Calculated properties

We ran rev-vdW-DF2 on B adlayer on the Ir(211) surface (slab area 1.09 × 10⁻¹⁴ cm² per cell) (remark: the surface itself rearranges; lies above a mixture of thinner and denser layers in rev-vdW-DF2) and found that its eΦ at an adsorbate coverage of 14.6 per nm² is 5.75 eV, its average Bader charge per adsorbate at a coverage of 14.6 nm⁻² is 0.16 e, its eΦ at an adsorbate coverage of 16.4 per nm² is 5.52 eV, its average Bader charge per adsorbate at a coverage of 16.4 nm⁻² is 0.13 e, its eΦ at an adsorbate coverage of 21.9 per nm² is 5.23 eV and its average Bader charge per adsorbate at a coverage of 21.9 nm⁻² is 0.09 e.
We ran r2SCAN+rVV10 on pseudomorphic Ru on fcc Co(110) (1 monolayer) and found that its electron work function is 4.65 eV, its d<sub>min</sub> between first-ML atoms and substrate Co is 2.52 angstrom, its Bader atomic charge averaged over the first layer is -0.16 e, its absolute Hirshfeld spin moment per atom of the top layer is 1.05 Bohr magnetons and its E<sub>d</sub> − E<sub>F</sub> of the surface layer is -1.51 eV.
We ran r2SCAN+rVV10 on pseudomorphic Nb/Ag(100) (2 atomic layers) and found that its electron work function is 4.64 eV, its d<sub>min</sub> between first-ML atoms and substrate Ag is 2.97 angstrom, its Bader atomic charge averaged over the first layer is 0.43 e, its absolute Hirshfeld spin moment per atom of the top layer is 0.00 Bohr magnetons and its E<sub>d</sub> − E<sub>F</sub> of the surface layer is 0.79 eV.
We ran rev-vdW-DF2 on atomic Rh adlayer on Al/Rh-terminated RhAl(110) (slab area 1.01 × 10⁻¹⁴ cm² per cell) and found that its eΦ at an adsorbate coverage of 1.0 per nm² is 4.81 eV, its average Bader charge per adsorbate at a coverage of 1.0 nm⁻² is -1.00 e, its eΦ at an adsorbate coverage of 15.8 per nm² is 5.35 eV and its average Bader charge per adsorbate at a coverage of 15.8 nm⁻² is -0.37 e.